Computed values

r2SCAN+rVV10 on rev-vdW-DF2 geometries predicts that an ordered monolayer of the phosphonic acid C6H7O3P (R-PO(OH)2 → RPO3H* + ½ H2, R = phenyl) on unmodified ruthenium (0001) (2-molecule cell, 3.97 molecules/nm²) (remark: this kind of calculation missed its lab check; such changes were mostly too negative) has a work function difference (coated minus uncoated) of -2.66 eV.

optB88-vdW on rev-vdW-DF2 geometries predicts that an ordered monolayer of the alkyne C8H6 (R-C≡CH → RCC* + ½ H2, R = phenyl) on bare Cu(111) (4.55 molecules per nm², 2 per cell) (remark: this kind of calculation missed its lab check; such changes were mostly too negative; noisy by about 0.05 eV) has a work function difference (coated minus uncoated) of -1.72 eV.

r2SCAN+rVV10 on rev-vdW-DF2 geometries gives an ordered monolayer of the thiol C2H6S (R-SH → RS* + H*, R = ethyl, H* on a surface anion) on pristine anatase TiO2(101) (2-molecule cell, 5.17 molecules/nm²) (remark: this kind of calculation missed its lab check; such changes were mostly too negative; protons moved, so the layer isn't quite the equation's product) a work function change upon coating (vacuum level shift, no band bending) of -1.35 eV.

rev-vdW-DF2 gives an ordered monolayer of the alkyne C8H6 (Si-H* + R-C≡CH → Si-CH=CHR*, R = phenyl) on Si(111), with one H on each top Si atom (5.21 molecules per nm², 2 per cell) (remark: this kind of calculation missed its lab check; such changes were mostly too negative) a work function change upon coating (vacuum level shift, no band bending) of -1.15 eV.

rev-vdW-DF2 gives an ordered monolayer of the thiol C18H38S (R-SH → RS* + H*, R = octadecyl, H* on a surface anion) on unmodified ZrO2(-111) in the monoclinic phase (2-molecule cell, 4.51 molecules/nm²) (remark: this kind of calculation missed its lab check; such changes were mostly too negative; protons moved, so the layer isn't quite the equation's product) a work function change upon coating (vacuum level shift, no band bending) of -0.54 eV.

optB88-vdW on rev-vdW-DF2 geometries predicts that an ordered monolayer of the phosphonic acid C4H11O3P (R-PO(OH)2 → RPO3H* + ½ H2, R = butyl) on bare Mo(110) (4.09 molecules per nm², 2 per cell) (remark: this kind of calculation missed its lab check; such changes were mostly too negative; noisy by about 0.05 eV) has a work function difference (coated minus uncoated) of -2.58 eV.

optB88-vdW on rev-vdW-DF2 geometries gives an ordered monolayer of the thiol C12H10S (R-SH → RS* + ½ H2, R = biphenyl-4-yl) on unmodified gold (111) (1-molecule cell, 3.43 molecules/nm²) (remark: this kind of calculation missed its lab check; without the metal adatoms that real thiolates bind; such changes were mostly too negative; noisy by about 0.05 eV; without the herringbone reconstruction) a work function difference (coated minus uncoated) of -1.17 eV.

rev-vdW-DF2 gives an ordered monolayer of the carboxylic acid C19H38O2 (R-COOH → RCOO* + H*, R = octadecyl, H* on a surface anion) on unmodified WO3(001) in the monoclinic phase (1-molecule cell, 1.84 molecules/nm²) (remark: this kind of calculation missed its lab check; such changes were mostly too negative; protons moved, so the layer isn't quite the equation's product) a work function change upon coating (vacuum level shift, no band bending) of -1.29 eV.

BEEF-vdW on rev-vdW-DF2 geometries gives an ordered monolayer of the thiol C12H26S (R-SH → RS* + H*, R = dodecyl, H* on a surface anion) on pristine GaN(10-10) (2-molecule cell, 2.43 molecules/nm²) (remark: this kind of calculation missed its lab check; such changes were mostly too negative) a work function change upon coating (vacuum level shift, no band bending) of -0.27 eV.

r2SCAN+rVV10 on rev-vdW-DF2 geometries gives an ordered monolayer of the aminosilane C15H35NSi (O-H* + R-SiMe2(NMe2) → O-SiMe2R* + HNMe2, R = undecyl) on β-phase Si3N4(0001) (areal densities: OH 6.0 nm⁻², NH 6.0 nm⁻²) (1-molecule cell, 2 molecules/nm²) (remark: this kind of calculation missed its lab check; such changes were mostly too negative) a work function change upon coating (vacuum level shift, no band bending) of -1.01 eV.

r2SCAN+rVV10 on rev-vdW-DF2 geometries gives an ordered monolayer of the phosphonic acid C12H27O3P (R-PO(OH)2 → RPO3H* + ½ H2, R = dodecyl) on unmodified tantalum (110) (1-molecule cell, 4.35 molecules/nm²) (remark: this kind of calculation missed its lab check; such changes were mostly too negative) a work function difference (coated minus uncoated) of -2.66 eV.

r2SCAN+rVV10 on rev-vdW-DF2 geometries gives an ordered monolayer of the thiol C10H5F17S (R-SH → RS* + ½ H2, R = 1H,1H,2H,2H-perfluorodecyl) on unmodified silver (111) (1-molecule cell, 2.32 molecules/nm²) (remark: this kind of calculation missed its lab check; without the metal adatoms that real thiolates bind; such changes were mostly too negative) a work function difference (coated minus uncoated) of 0.33 eV.

BEEF-vdW on rev-vdW-DF2 geometries gives an ordered monolayer of the aminosilane C15H35NOSi (O-H* + R-SiMe2(NMe2) → O-SiMe2R* + HNMe2, R = 11-hydroxyundecyl) on α-cristobalite SiO2(101) with 4.9 single silanols per nm² (2.45 molecules per nm², 2 per cell) (remark: this kind of calculation missed its lab check; such changes were mostly too negative) a work function change upon coating (vacuum level shift, no band bending) of -0.51 eV.

optB88-vdW on rev-vdW-DF2 geometries predicts that an ordered monolayer of the thiol C6H6S (R-SH → RS* + ½ H2, R = phenyl) on pristine TiN(100) (1-molecule cell, 3.74 molecules/nm²) (remark: this kind of calculation missed its lab check; such changes were mostly too negative; noisy by about 0.05 eV) has a work function difference (coated minus uncoated) of 0.88 eV.

BEEF-vdW on rev-vdW-DF2 geometries gives an ordered monolayer of the amine C10H6F17N (R-NH2 → RNH2*, R = 1H,1H,2H,2H-perfluorodecyl) on pristine Cu2O(111) (1-molecule cell, 3.23 molecules/nm²) (remark: this kind of calculation missed its lab check; such changes were mostly too negative; a non-stoichiometric surface may be more stable; includes a rearrangement of the surface) a work function change upon coating (vacuum level shift, no band bending) of -1.72 eV.

optB88-vdW on rev-vdW-DF2 geometries gives an ordered monolayer of the thiol C12H26S (R-SH → RS* + H*, R = dodecyl, H* on a surface anion) on pristine α-Al2O3(0001) (2-molecule cell, 3.41 molecules/nm²) (remark: this kind of calculation missed its lab check; such changes were mostly too negative) a work function change upon coating (vacuum level shift, no band bending) of 1.01 eV.

BEEF-vdW on rev-vdW-DF2 geometries gives an ordered monolayer of the thiol C2H6S (R-SH → RS* + H*, R = ethyl, H* on a surface anion) on unmodified HfO2(001) in the monoclinic phase (2-molecule cell, 2.53 molecules/nm²) (remark: this kind of calculation missed its lab check; such changes were mostly too negative) a work function change upon coating (vacuum level shift, no band bending) of -0.81 eV.

optB88-vdW on rev-vdW-DF2 geometries predicts that an ordered monolayer of the thiol C2H6S (R-SH → RS* + ½ H2, R = ethyl) on unmodified cobalt (0001) (1-molecule cell, 3.81 molecules/nm²) (remark: this kind of calculation missed its lab check; such changes were mostly too negative; noisy by about 0.05 eV) has a work function difference (coated minus uncoated) of -1.82 eV.

optB88-vdW on rev-vdW-DF2 geometries predicts that an ordered monolayer of the thiol C6H6S (R-SH → RS* + ½ H2, R = phenyl) on unmodified platinum (111) (2-molecule cell, 5 molecules/nm²) (remark: this kind of calculation missed its lab check; such changes were mostly too negative; noisy by about 0.05 eV) has a work function difference (coated minus uncoated) of -2.43 eV.